First-principles data

| formula | theory | remark | harmonic free energy of adsorption at 10 Pa (200 °C) [eV] | harmonic free energy of adsorption at 10 Pa (300 °C) [eV] | harmonic free energy of adsorption at 10 Pa (400 °C) [eV] |
|---|---|---|---|---|---|
| SiH2I2 adsorbed on Si-terminated NbSi2(10-12) | rev-vdW-DF2 | this method missed its lab check on binding energies; an adsorbate has partly split; some starts fell apart, so it may be short-lived | -0.27 | -0.02 | 0.24 |
| WOCl$_{4}$ on the (110) surface of tungsten | RPBE//rev-vdW-DF2 | the same calculation in rev-vdW-DF2 missed its lab check on binding energies; some starts fell apart, so it may be short-lived | -1.30 | -1.02 | -0.74 |
| adsorbed Cl atom on the Si-terminated IrSi(011) surface (axes b < a < c) | optB88-vdW//rev-vdW-DF2 | the same calculation in rev-vdW-DF2 missed its lab check on binding energies | -2.62 | -2.42 | -2.22 |
| CH2CCH2 adsorbed on Ru(0001) | r2SCAN+rVV10//rev-vdW-DF2 | the same calculation in rev-vdW-DF2 missed its lab check on binding energies | -1.60 | -1.33 | -1.07 |
| SiH4 adsorbed on Si-terminated tetragonal WSi2(112) | rev-vdW-DF2 | this method missed its lab check on binding energies | 0.69 | 0.86 | 1.03 |
| atomic F adsorbate/Mo(110) system | rev-vdW-DF2 | this method missed its lab check on binding energies | -4.17 | -3.96 | -3.75 |
| AlHCl$_{2}$ on the (0001) surface of cobalt | r2SCAN+rVV10//rev-vdW-DF2 | the same calculation in rev-vdW-DF2 missed its lab check on binding energies; a bond is so stretched that an adsorbate may be little more than its pieces; some starts fell apart, so it may be short-lived | -0.85 | -0.60 | -0.36 |
| CH$_{2}$NH/HfSi(210) (Si termination, lattice parameters b < c < a) | r2SCAN+rVV10//rev-vdW-DF2 | the same calculation in rev-vdW-DF2 missed its lab check on binding energies | -0.66 | -0.39 | -0.12 |
| SiCl$_{3}$N(C(CH$_{3}$)(NCH(CH$_{3}$)$_{2}$))(CH(CH$_{3}$)$_{2}$)(ad) on the (111) face of NiSi ending in a mixed Ni–Si layer | rev-vdW-DF2 | this method missed its lab check on binding energies; a lower, chelated state may have been missed | 0.52 | 0.85 | 1.17 |
| Ta(N(CH$_{3}$)$_{2}$)5 adsorbed on TaSi$_{2}$(10$\bar{1}$2) terminated by a plane of Si atoms | optB88-vdW//rev-vdW-DF2 | the same calculation in rev-vdW-DF2 missed its lab check on binding energies | 0.26 | 0.55 | 0.84 |
| CoI2 adsorbed on Si-terminated CoSi2(111) | RPBE//rev-vdW-DF2 | the same calculation in rev-vdW-DF2 missed its lab check on binding energies | -1.23 | -0.95 | -0.68 |
| Mo((CH3)3CN)2(N(CH3)2)2 adsorbed on Si-terminated tetragonal MoSi2(112) | r2SCAN+rVV10//rev-vdW-DF2 | the same calculation in rev-vdW-DF2 missed its lab check on binding energies | -1.54 | -1.15 | -0.76 |
| AlCl₂I adsorbed on the Al-terminated (110) surface of γ-TiAl | optB88-vdW//rev-vdW-DF2 | the same calculation in rev-vdW-DF2 missed its lab check on binding energies; some starts fell apart, so it may be short-lived | -0.75 | -0.48 | -0.21 |
| AlF surface species on an Al$_{3}$Ti(110) slab with aluminum termination | r2SCAN+rVV10//rev-vdW-DF2 | the same calculation in rev-vdW-DF2 missed its lab check on binding energies | -1.19 | -0.97 | -0.74 |
| AlCl on the Al/Sc-terminated (111) surface of Al$_{3}$Sc | rev-vdW-DF2 | this method missed its lab check on binding energies | -0.83 | -0.60 | -0.37 |
| CH$_{4}$ surface species on a Mo$_{5}$Si$_{3}$(110) slab with silicon termination | r2SCAN+rVV10//rev-vdW-DF2 | the same calculation in rev-vdW-DF2 missed its lab check on binding energies | 0.63 | 0.78 | 0.93 |